DFT results

HSE06 on r²SCAN geometries run on amorphous InGaZnO4 of low density (5.53 g/cm³), In atom (bonded to 4 O and 1 H; to 5 O without the defect; 2.00 Å from the defect) at an O vacancy holding two H (charge +2; as one H on metal and a hydroxyl; the missing O was bonded to 4 In; nearest metals In at 2.3 Å, In at 2.3 Å, In at 2.3 Å, In at 2.6 Å and Ga at 3.6 Å) (remark: such values missed their lab check, which had only other elements; a learned potential made the glass) finished: C_Q(¹¹⁵In) = -222 MHz